Calculated properties

the reaction BBB* → B2* + B* on Al-terminated RuAl(100) / harmonic transition-state theory on optB88-vdW//rev-vdW-DF2 (remark: the same calculation in rev-vdW-DF2 missed its lab check on barriers; the saddle has no imaginary mode on a rigid slab) / log10(k1/s⁻¹), forward step, T = 200 °C: -7.3 / log10(k1/s⁻¹), forward step, T = 300 °C: -3.8 / log10(k1/s⁻¹), forward step, T = 400 °C: -1.3 / 300 °C reverse rate constant per site at unit coverages, log10(k/s⁻¹): 12.4
reaction Ti(N(CH3)2)3(Cp)* → Ti(CH3NCH2)(N(CH3)2)2(Cp)* + H* on Si-terminated TiSi(210) (axes b < c < a) / harmonic transition-state theory on r2SCAN+rVV10//rev-vdW-DF2 (remark: the same calculation in rev-vdW-DF2 missed its lab check on barriers) / log10(k1/s⁻¹), forward step, T = 200 °C: 4.7 / log10(k1/s⁻¹), forward step, T = 300 °C: 6.0 / log10(k1/s⁻¹), forward step, T = 400 °C: 6.9 / 300 °C reverse rate constant per site at unit coverages, log10(k/s⁻¹): 8.4 / log10 γ at 300 °C, γ = reaction probability per gas-surface collision: -2.7
NH2* + O* -> NH* + OH* step on the Si-terminated TaSi2(10-12) slab / harmonic transition-state theory on optB88-vdW//rev-vdW-DF2 (remark: the same calculation in rev-vdW-DF2 missed its lab check on barriers; the surface itself rearranges; the barrier may be too low, as DFT didn't follow the whole path) / log10 of the forward rate constant in site⁻¹ s⁻¹ at 200 °C and unit coverages: 1.4 / log10 of the forward rate constant in site⁻¹ s⁻¹ at 300 °C and unit coverages: 3.4 / log10 of the forward rate constant in site⁻¹ s⁻¹ at 400 °C and unit coverages: 4.8 / 300 °C reverse rate constant per site at unit coverages, log10(k/s⁻¹): 7.5
reaction Ti(CH3CH(CH3)O)2(NH)* → Ti(CH3CH(CH3)O)2* + NH* on N/Ti-terminated TiN(100) / harmonic transition-state theory on rev-vdW-DF2 (remark: this method missed its lab check on barriers) / log10(k1/s⁻¹), forward step, T = 200 °C: -13.3 / log10(k1/s⁻¹), forward step, T = 300 °C: -8.9 / log10(k1/s⁻¹), forward step, T = 400 °C: -5.8 / 300 °C reverse rate constant per site at unit coverages, log10(k/s⁻¹): 6.6
the reaction Al(acac)(CH3)* → Al(acac)* + CH3* on Cu(111), acac: acetylacetonate / harmonic transition-state theory on r2SCAN+rVV10//rev-vdW-DF2 (remark: the same calculation in rev-vdW-DF2 missed its lab check on barriers) / log10(k1/s⁻¹), forward step, T = 200 °C: 0.5 / log10(k1/s⁻¹), forward step, T = 300 °C: 2.5 / log10(k1/s⁻¹), forward step, T = 400 °C: 3.9 / 300 °C reverse rate constant per site at unit coverages, log10(k/s⁻¹): 8.9
CH2NCH2(a) → CH2NCH(a) + H(a) on the Ir(111) facet / harmonic transition-state theory on r2SCAN+rVV10//rev-vdW-DF2 (remark: the same calculation in rev-vdW-DF2 missed its lab check on barriers) / log10(k1/s⁻¹), forward step, T = 200 °C: 8.9 / log10(k1/s⁻¹), forward step, T = 300 °C: 9.6 / log10(k1/s⁻¹), forward step, T = 400 °C: 10.2 / 300 °C reverse rate constant per site at unit coverages, log10(k/s⁻¹): 6.3
the reaction Al(dmap)* → Al* + dmap* on Al/Ni-terminated NiAl(110), dmap: 1-dimethylamino-2-propoxide / harmonic transition-state theory on RPBE//rev-vdW-DF2 (remark: DFT didn't follow the whole path) / log10(k1/s⁻¹), forward step, T = 200 °C: -13.0 / log10(k1/s⁻¹), forward step, T = 300 °C: -8.6 / log10(k1/s⁻¹), forward step, T = 400 °C: -5.4 / 300 °C reverse rate constant per site at unit coverages, log10(k/s⁻¹): 8.0
the reaction CH3NH2* → CH3* + NH2* on Mo/N-terminated β-Mo2N(001) / harmonic transition-state theory on RPBE//rev-vdW-DF2 / log10(k1/s⁻¹), forward step, T = 200 °C: -9.9 / log10(k1/s⁻¹), forward step, T = 300 °C: -5.8 / log10(k1/s⁻¹), forward step, T = 400 °C: -2.9 / 300 °C reverse rate constant per site at unit coverages, log10(k/s⁻¹): -8.4 / log10 γ at 300 °C, γ = reaction probability per gas-surface collision: -16.7
elementary step HCOOH* → HCOO* + H* on Cl-covered Mo(110) with 8.9 preadsorbed Cl atoms per nm², 1.12 nm² cell / harmonic transition-state theory on RPBE//rev-vdW-DF2 (remark: the layer rearranges into a higher form than its reference, and a lower one may exist) / log10(k1/s⁻¹), forward step, T = 200 °C: -2.4 / log10(k1/s⁻¹), forward step, T = 300 °C: -0.1 / log10(k1/s⁻¹), forward step, T = 400 °C: 1.5 / 300 °C reverse rate constant per site at unit coverages, log10(k/s⁻¹): 8.7
CH3CH2CH* → CH3CH2C* + H* on the Si-terminated NiSi2(111) surface / harmonic transition-state theory on RPBE//rev-vdW-DF2 / log10(k1/s⁻¹), forward step, T = 200 °C: -1.4 / log10(k1/s⁻¹), forward step, T = 300 °C: 1.2 / log10(k1/s⁻¹), forward step, T = 400 °C: 3.0 / 300 °C reverse rate constant per site at unit coverages, log10(k/s⁻¹): 5.2
the reaction CH2CCHCH* → CH2CCHC* + H* on Si-terminated PtSi(011) (axes b < a < c) / harmonic transition-state theory on r2SCAN+rVV10//rev-vdW-DF2 (remark: the same calculation in rev-vdW-DF2 missed its lab check on barriers) / log10(k1/s⁻¹), forward step, T = 200 °C: -11.3 / log10(k1/s⁻¹), forward step, T = 300 °C: -7.0 / log10(k1/s⁻¹), forward step, T = 400 °C: -4.0 / 300 °C reverse rate constant per site at unit coverages, log10(k/s⁻¹): 1.8
Langmuir–Hinshelwood step SiN(CH3)2* + H* → HN(CH3)2* + Si* on Si-terminated tetragonal MoSi2(112) / harmonic transition-state theory on optB88-vdW//rev-vdW-DF2 (remark: the same calculation in rev-vdW-DF2 missed its lab check on barriers; the saddle is only one stage's, and another may be higher; DFT didn't follow the whole path) / log10 of the forward rate constant in site⁻¹ s⁻¹ at 200 °C and unit coverages: 0.9 / log10 of the forward rate constant in site⁻¹ s⁻¹ at 300 °C and unit coverages: 3.1 / log10 of the forward rate constant in site⁻¹ s⁻¹ at 400 °C and unit coverages: 4.6 / 300 °C reverse rate constant per site at unit coverages, log10(k/s⁻¹): 3.7
elementary step CCCCC* + * → CCC* + C2* on Ru(0001) / harmonic transition-state theory on rev-vdW-DF2 (remark: this method missed its lab check on barriers; the barrier may be too low, as DFT didn't follow the whole path) / log10(k1/s⁻¹), forward step, T = 200 °C: 0.2 / log10(k1/s⁻¹), forward step, T = 300 °C: 2.4 / log10(k1/s⁻¹), forward step, T = 400 °C: 3.9 / 300 °C reverse rate constant per site at unit coverages, log10(k/s⁻¹): 1.3
formation of cyclo[CH2CHCHCHCHCH]* and H* from 1,3-cyclohexadiene adsorbed on Rh(211), chd: 1,3-cyclohexadiene / harmonic transition-state theory on optB88-vdW//rev-vdW-DF2 (remark: the same calculation in rev-vdW-DF2 missed its lab check on barriers) / log10(k1/s⁻¹), forward step, T = 200 °C: 8.5 / log10(k1/s⁻¹), forward step, T = 300 °C: 9.2 / log10(k1/s⁻¹), forward step, T = 400 °C: 9.7 / 300 °C reverse rate constant per site at unit coverages, log10(k/s⁻¹): 6.3 / log10 γ at 300 °C, γ = reaction probability per gas-surface collision: 0.0
AlHBr(a) → AlBr(a) + H(a) on the W(110) facet / harmonic transition-state theory on r2SCAN+rVV10//rev-vdW-DF2 (remark: the same calculation in rev-vdW-DF2 missed its lab check on barriers) / log10(k1/s⁻¹), forward step, T = 200 °C: 9.9 / log10(k1/s⁻¹), forward step, T = 300 °C: 10.5 / log10(k1/s⁻¹), forward step, T = 400 °C: 10.9 / 300 °C reverse rate constant per site at unit coverages, log10(k/s⁻¹): 8.7
reaction cyclo[CH(SiCl2)CHCHCHCH]* → cyclo[CH(SiCl)CHCHCHCH]* + Cl* on Si-terminated ZrSi2(021) (axes c < a < b) / harmonic transition-state theory on RPBE//rev-vdW-DF2 / log10(k1/s⁻¹), forward step, T = 200 °C: 8.4 / log10(k1/s⁻¹), forward step, T = 300 °C: 9.4 / log10(k1/s⁻¹), forward step, T = 400 °C: 10.1 / 300 °C reverse rate constant per site at unit coverages, log10(k/s⁻¹): 4.5
reaction SiBr* → Br* + Si* on Si-terminated C49-TiSi2(021) (axes a < c < b) / harmonic transition-state theory on optB88-vdW//rev-vdW-DF2 (remark: the same calculation in rev-vdW-DF2 missed its lab check on barriers) / log10(k1/s⁻¹), forward step, T = 200 °C: 6.3 / log10(k1/s⁻¹), forward step, T = 300 °C: 7.3 / log10(k1/s⁻¹), forward step, T = 400 °C: 8.1 / 300 °C reverse rate constant per site at unit coverages, log10(k/s⁻¹): 4.9
reaction Cu(P(CH3)3)(Cp)* → Cu(Cp)* + P(CH3)3* on Al-terminated θ-CuAl2(001) / harmonic transition-state theory on RPBE//rev-vdW-DF2 / log10(k1/s⁻¹), forward step, T = 200 °C: 8.2 / log10(k1/s⁻¹), forward step, T = 300 °C: 9.0 / log10(k1/s⁻¹), forward step, T = 400 °C: 9.5 / 300 °C reverse rate constant per site at unit coverages, log10(k/s⁻¹): 2.9 / log10 γ at 300 °C, γ = reaction probability per gas-surface collision: -5.3
reaction Ni(EtCp)2* → Ni(cyclo[C(CHCH3)CHCHCHCH])(EtCp)* + H* on Ni-terminated δ-Ni2Si(100) (axes b < a < c) precovered with 22.9 Ni per nm², 1.57 nm² cell / harmonic transition-state theory on r2SCAN+rVV10//rev-vdW-DF2 (remark: the same calculation in rev-vdW-DF2 missed its lab check on clean surfaces' barriers; may include the slab's own magnetism; may be too fast, as any rise to the separated fragments isn't counted) / log10(k1/s⁻¹), forward step, T = 200 °C: 10.5 / log10(k1/s⁻¹), forward step, T = 300 °C: 10.9 / log10(k1/s⁻¹), forward step, T = 400 °C: 11.2 / log10 γ at 300 °C, γ = reaction probability per gas-surface collision: 0.0
the reaction Ni(CH2CHCH2)2* → Ni(CH2CHCH2)* + CH2CHCH2* on Ni/Si-terminated NiSi(111) / harmonic transition-state theory on rev-vdW-DF2 (remark: this method missed its lab check on barriers) / log10(k1/s⁻¹), forward step, T = 200 °C: 6.6 / log10(k1/s⁻¹), forward step, T = 300 °C: 7.6 / log10(k1/s⁻¹), forward step, T = 400 °C: 8.4 / 300 °C reverse rate constant per site at unit coverages, log10(k/s⁻¹): -6.1 / log10 γ at 300 °C, γ = reaction probability per gas-surface collision: 0.0
the reaction Al(CH3)Br* → Al(CH3)* + Br* on Al-terminated Al3Ta(110) / harmonic transition-state theory on RPBE//rev-vdW-DF2 (remark: the saddle has no imaginary mode on a rigid slab) / log10(k1/s⁻¹), forward step, T = 200 °C: 9.3 / log10(k1/s⁻¹), forward step, T = 300 °C: 9.9 / log10(k1/s⁻¹), forward step, T = 400 °C: 10.3 / 300 °C reverse rate constant per site at unit coverages, log10(k/s⁻¹): 12.0
reaction Co(iPr-dad)2* → Co(iPr-dad)* + iPr-dad* on Si-terminated CoSi2(111), iPr-dad: 1,4-diisopropyl-1,4-diazabutadiene / harmonic transition-state theory on RPBE//rev-vdW-DF2 (remark: DFT didn't follow the whole path; the reactant is unbound in this method, so this means little) / log10(k1/s⁻¹), forward step, T = 200 °C: 8.5 / log10(k1/s⁻¹), forward step, T = 300 °C: 9.4 / log10(k1/s⁻¹), forward step, T = 400 °C: 10.1
reaction CoH(tmeda)Cl* + H* → Co(tmeda)Cl* + H2* on Al/Co-terminated CoAl(110), tmeda: tetramethylethylenediamine / harmonic transition-state theory on RPBE//rev-vdW-DF2 (remark: the program warned about an electronic state) / log10 of the forward rate constant in site⁻¹ s⁻¹ at 200 °C and unit coverages: -4.9 / log10 of the forward rate constant in site⁻¹ s⁻¹ at 300 °C and unit coverages: -1.6 / log10 of the forward rate constant in site⁻¹ s⁻¹ at 400 °C and unit coverages: 0.7
elementary step AlH3Br* + TiBr3* → TiHBr3* + AlH2Br* on the Al-terminated (110) surface of γ-TiAl / harmonic transition-state theory on r2SCAN+rVV10//rev-vdW-DF2 (remark: the same calculation in rev-vdW-DF2 missed its lab check on barriers; a bond is so stretched that an adsorbate may be little more than its pieces; the energy of spin polarization is rev-vdW-DF2's; the slab's lower magnetic state isn't used; further bonds break past the saddle) / log10 of the forward rate constant in site⁻¹ s⁻¹ at 200 °C and unit coverages: 11.9 / log10 of the forward rate constant in site⁻¹ s⁻¹ at 300 °C and unit coverages: 12.1 / log10 of the forward rate constant in site⁻¹ s⁻¹ at 400 °C and unit coverages: 12.2